DFT results

Q: What does r²SCAN give for Li₂Cu₂Si (R-3m)?
A: The density is 4.62 g/cm3, the energy relative to the most stable decomposition products is 17 meV per atom, the atomization energy per atom is 3.34 eV atom⁻¹ and the electronic DOS g(E_F) is 0.21 per eV per atom.

Q: What does r²SCAN give for Fe (iron) (Im-3m) (nonmagnetic calculation)?
A: The density is 9.14 g/cm3, the atomization energy per atom is 3.61 eV atom⁻¹ and the electronic DOS g(E_F) is 2.646 per eV per atom.
In experiments on Fe (Im-3m), the cohesive energy is 416.3 kJ/mol (298 K). In experiments on Fe (bc cubic, Im-3m), the density is 7.86 g/cm³ (293 K).

Task: estimate the r2SCAN+rVV10 result for NaSr2NdTi4O12 (P-42m).
Answer: density 5.22 g/cm3 and energy relative to the most stable decomposition products 17 meV per atom

Task: estimate the r2SCAN+rVV10 result for CdSnSbP (Cc).
Answer: density 5.42 g/cm3, energy relative to the most stable decomposition products 20 meV per atom and atomization energy per atom 2.87 eV atom⁻¹

Q: What does r²SCAN give for La₂SiP (Cmcm)?
A: The density is 5.11 g/cm3, the energy relative to the most stable decomposition products is 11 meV per atom, the atomization energy per atom is 5.28 eV atom⁻¹ and the electronic DOS g(E_F) is 0.44 per eV per atom.

Task: estimate the r²SCAN result for ordered Cd₀.₈Zn₀.₂O (R3m).
Answer: density 6.44 g/cm3, energy relative to the most stable decomposition products 110 meV per atom and atomization energy per atom 3.22 eV atom⁻¹

Q: What does r²SCAN give for Y₂SiTe (R-3m)?
A: The density is 5.02 g/cm3, the energy relative to the most stable decomposition products is 10 meV per atom, the atomization energy per atom is 5.10 eV atom⁻¹ and the electronic DOS g(E_F) is 0.11 per eV per atom.

Task: estimate the r²SCAN result for YIn₇ (Fm-3m).
Answer: density 7.20 g/cm3, energy relative to the most stable decomposition products 42 meV per atom and electronic DOS g(E_F) 0.45 per eV per atom

Q: What does r2SCAN+rVV10 give for Ra₂ZrS₄ (I4/mmm)?
A: The density is 5.52 g/cm3, the energy relative to the most stable decomposition products is -11 meV per atom and the atomization energy per atom is 5.28 eV atom⁻¹.

Q: What does r²SCAN give for Zn2Sc2O5 (R3m)?
A: The density is 4.55 g/cm3, the energy relative to the most stable decomposition products is 106 meV per atom and the atomization energy per atom is 5.57 eV atom⁻¹.

Q: What does optB86b-vdW give for β-indium monoselenide (P6₃/mmc)?
A: The density is 5.38 g/cm3 and the energy relative to the most stable decomposition products is -15 meV per atom.
In experiments on InSe (P63/mmc), the density is 5.55 g/cm³ (hexagonal).

Task: estimate the r²SCAN result for HfTi₂C (Cmmm).
Answer: density 7.61 g/cm3, energy relative to the most stable decomposition products 77 meV per atom, atomization energy per atom 6.34 eV atom⁻¹ and electronic DOS g(E_F) 0.72 per eV per atom

Task: estimate the HSE06+D3 result for Dy₂GeCl₂ (R-3m).
Answer: density 6.20 g/cm3 and energy relative to the most stable decomposition products 15 meV per atom

Task: estimate the r2SCAN+U+rVV10 result for La₂TiO₅ (Pnma).
Answer: density 5.48 g/cm3 and energy relative to the most stable decomposition products 5 meV per atom
Experiment gives it a density of 5500 kg/m³.

Task: estimate the r²SCAN result for Ag₃Hg₂In₃Te₈ (P-4).
Answer: density 6.30 g/cm3, energy relative to the most stable decomposition products 2 meV per atom and atomization energy per atom 2.51 eV atom⁻¹

Q: What does rev-vdW-DF2 give for Ta₃WTe₂S₆ (Imm2)?
A: The density is 7.74 g/cm3, the energy relative to the most stable decomposition products is 68 meV per atom and the electronic DOS g(E_F) is 0.52 per eV per atom.